First-principles data

Crystal; Space group; System; Method; Result
Ni5O8(110) surface; C2/m, no. 12; O termination above Ni, from the bulk band edges; r²SCAN+U; ionisation energy 5.3 eV
Rb3Tl2I5; C2/m; interstitial H, in the growth that favours it most; r²SCAN+rVV10 with HSE06 band edges; "formation energy at the VBM for charge state +1 0.68 eV; formation energy at the VBM for charge state 0 2.32 eV; formation energy at the VBM for charge state -1 4.11 eV"